First-principles data

Ni₂InSn₃ intermetallic (P4₂/mcm) by WC (remark: doubtful: it includes the strain energy of another functional's geometry) => energy difference ΔE with respect to the Pn3̄m ordered configuration 5.033 meV atom⁻¹